W3SiO8 (Immm) was studied in PBEsol (remark: doubtful: the cell and its end members may not have kept one structure), where its energy of mixing from SiO2 and WO2 in the P42/mnm structure equals 75.02 meV/atom.